Simulation summary

At the r2SCAN + spin-orbit coupling level, electrons in the conduction band of CsIO<sub>3</sub> (R3m, no. 160) shows a Seebeck coefficient at 900 K and a carrier concentration of 1e+18 cm⁻³ of -599 μV K⁻¹, a Seebeck coefficient at 900 K and a carrier concentration of 1e+19 cm⁻³ of -402 μV K⁻¹, a Seebeck coefficient at 900 K and a carrier concentration of 1e+20 cm⁻³ of -215 μV K⁻¹ and a Seebeck coefficient at 900 K and a carrier concentration of 1e+21 cm⁻³ of -97 μV K⁻¹.
According to r2SCAN+rVV10, SnGeSe<sub>4</sub> (P-42c, no. 112) (at 300 K) has a lattice thermal conductivity (κ<sub>l</sub>) along [100] of 1.5 W m-1 K-1, a lattice thermal conductivity along the b axis of 1.5 W m-1 K-1 and a lattice thermal conductivity along [001] of 1.9 W m-1 K-1.
According to r²SCAN, Ag<sub>2</sub>Mg<sub>3</sub>F<sub>8</sub> (C2/m, no. 12) (at 300 K) has a 3rd-order/2nd-order force ratio in percent for thermal displacements with classical statistics of 22, a four-phonon share of heat-carrying phonon scattering in per cent of 14 and a percentage of lattice thermal conductivity from wave-like tunnelling of 22.
According to r²SCAN, SrPt(BO<sub>3</sub>)<sub>2</sub> (R-3, no. 148) (remark: without LO-TO splitting) has a highest Γ-point phonon frequency of 1276 cm^-1.
According to r2SCAN+rVV10, AuTe2Cl (Cmcm) has a minimum Au–Te interatomic distance of 2.69 angstrom and a minimum Au–Cl interatomic distance of 3.00 angstrom.
At the r²SCAN level, ThCr2Si2-type BaRu2As2 (I4/mmm) shows a critical temperature T<sub>c</sub> (Coulomb pseudopotential μ* = 0.10) of 0.00 K and a critical temperature T<sub>c</sub> (Coulomb pseudopotential μ* = 0.16) of 0.00 K.
At the HSE06 + spin-orbit coupling level, electrons in Ca6AlN5 (P63/mcm) shows a peak thermoelectric power factor per relaxation time at room temperature of 2.5 ×10¹⁰ W/(m K² s), a peak thermoelectric power factor per relaxation time at 600 K of 7.1 ×10¹⁰ W/(m K² s) and a peak thermoelectric power factor per relaxation time at 900 K of 13 ×10¹⁰ W/(m K² s).
According to r2SCAN and r2SCAN+rVV10, ScAsS<sub>3</sub> (Pnma, no. 62) has a highest LO frequency of the IR-active modes of 389 cm^-1.
According to r2SCAN + spin-orbit coupling, electrons in the conduction band of Zn<sub>4</sub>SeS<sub>3</sub> (P-43m, no. 215) has a peak thermoelectric power factor per relaxation time at room temperature of 1.7 ×10¹⁰ W/(m K² s), a peak thermoelectric power factor per relaxation time at 600 K of 4.7 ×10¹⁰ W/(m K² s) and a peak thermoelectric power factor per relaxation time at 900 K of 8.4 ×10¹⁰ W/(m K² s).
At the HSE06 + spin-orbit coupling level, Ag<sub>2</sub>ZrTe<sub>3</sub> (C2/m, no. 12) shows a carrier concentration n = p in the undoped material at 600 K of 6.1e+16 cm^-3 and a carrier concentration n = p in the undoped material at 900 K of 1.4e+18 cm^-3.
According to r2SCAN + spin-orbit coupling, Nb<sub>2</sub>FePtSn<sub>2</sub> (I-42d, no. 122) (remark: The undoped crystal's own electrons and holes change the coefficient by 10 μV/K or more up to 10¹⁸ per cm³ at 600 K and up to 10¹⁹ at 900 K, and the second set's often at heavier doping and lower temperature too. Those values, of which some even have their sign reversed, hang on the gap, and on giving electrons and holes the same relaxation time. HSE06 gives these bands a gap of 1.08 eV) has an undoped thermopower at 600 K with ∇T along a of -295 μV K⁻¹, an undoped thermopower at 900 K with ∇T along a of -168 μV K⁻¹, a thermoelectric power of the undoped crystal parallel to the c axis at 600 K of -646 μV K⁻¹ and a thermoelectric power of the undoped crystal parallel to the c axis at 900 K of -434 μV K⁻¹.
According to r²SCAN, K<sub>2</sub>Al<sub>2</sub>Sb<sub>2</sub>O<sub>7</sub> (P-3m1, no. 164) has an rms displacement of K along c at 298 K of 0.133 angstrom, an rms thermal displacement of K atoms normal to the c axis at 298 K of 0.137 angstrom, an rms displacement of Al along c at 298 K of 0.114 angstrom, an rms thermal displacement of Al atoms normal to the c axis at 298 K of 0.086 angstrom, an rms displacement of Sb along c at 298 K of 0.101 angstrom and an rms thermal displacement of Sb atoms normal to the c axis at 298 K of 0.099 angstrom.
According to r2SCAN+rVV10 and r2SCAN, Al<sub>2</sub>SbAs (P-4m2, no. 115) has a maximum thickness-shear electromechanical coupling coefficient k² of 0.2 %, a max. e31,f (clamped film) of 0.09 C m⁻² and a maximum energy harvesting figure of merit of 0.1 GPa.
According to r2SCAN+rVV10, Ba<sub>3</sub>PtSe<sub>2</sub> (Immm, no. 71) (at 600 K) has a 50% thermal conductivity accumulation frequency of 39 cm^-1 and a 90% thermal conductivity accumulation frequency of 93 cm^-1.
According to r2SCAN+rVV10, GeF2 (P212121) has a F<sub>vib</sub>(50 K) of 39 meV atom⁻¹, a F<sub>vib</sub>(100 K) of 35 meV atom⁻¹, a F<sub>vib</sub>(200 K) of 17 meV atom⁻¹, a F<sub>vib</sub>(298 K) of -11 meV atom⁻¹, a F<sub>vib</sub>(600 K) of -139 meV atom⁻¹ and a F<sub>vib</sub>(1000 K) of -366 meV atom⁻¹.
According to r2SCAN + spin-orbit coupling, holes in Zn2Ti3O8 (C2/m) has a peak thermoelectric power factor per relaxation time at room temperature of 20 ×10¹⁰ W/(m K² s), a peak thermoelectric power factor per relaxation time at 600 K of 31 ×10¹⁰ W/(m K² s) and a peak thermoelectric power factor per relaxation time at 900 K of 34 ×10¹⁰ W/(m K² s).